With DD-RSH-CAM, we obtain for triclinic Cs2H2SSe (space group P1) a calculated electronic band gap of 5.5 eV.